Simulation summary

With DFT (PBEsol), we obtain for the (11-20) surface of TiHfCN in R3m (7.8 Å film) a surface energy per unit area of 3.35 J m-2.
Calculations on ZrAlC$_{2}$(110) in P4/mmm (4.6 Å thin film) with DFT-LDA yield a surface energy per unit area of 1.35 J m-2.
With r2SCAN+rVV10, we obtain for chalcostibite copper antimony disulfide(100) (12.0 Å thin film) a surface energy per unit area of 0.63 J m-2.
Calculations on Al$_{6}$P$_{3}$Sb$_{2}$As(100) in C2 (12.3 Å thin film) with DFT (PBE) yield a surface energy per unit area of 0.60 J m-2.
Calculations on palladium ditelluride(001) in Pa$\bar{3}$ (6.8 Å thin film) with r2SCAN meta-GGA (remark: doubtful: it includes the strain energy of another functional's geometry) yield a surface energy per unit area of 0.21 J m-2.
With PET-MAD-S 1.6 (machine-learned potential), we obtain for Mo$_{2}$Ga$_{5}$(100) in P4/mbm (4.6 Å thin film) a surface energy per unit area of 1.66 J m-2.
With MACE-MPA-0 (machine-learned potential), we obtain for the (11-20) surface of In2AlNP2 in P3m1 (3.8 Å film) a surface energy per unit area of 0.54 J m-2.
Calculations on rock-salt yttrium arsenide(001) (17.2 Å thin film) with DFT (PBEsol) yield a surface energy per unit area of 0.77 J m-2.
With MACE-MPA-0 (machine-learned potential), we obtain for AuAg(11$\bar{2}$0) in P$\bar{6}$m2 (8.7 Å thin film) a surface energy per unit area of 0.82 J m-2.
Calculations on the (110) surface of zinc-blende HgSe in F-43m (15.5 Å film) with PBE+D3(BJ) (remark: doubtful: it includes the strain energy of another functional's geometry) yield a surface energy per unit area of 0.35 J m-2.
With DFT (PBEsol), we obtain for PtNiSi$_{2}$(110) in P4mm (6.9 Å thin film) a surface energy per unit area of 0.99 J m-2.
Calculations on Th$_{3}$Si$_{2}$(101) in P4/mbm (5.4 Å thin film) with DFT (PBEsol) yield a surface energy per unit area of 1.70 J m-2.